[r2SCAN+rVV10] BaMgSbF in P4/nmm: volumetric mass density = 4.90 g cm⁻³, energy above the lowest-energy combination of other phases = -29 meV atom⁻¹, cohesive energy = 4.14 eV per atom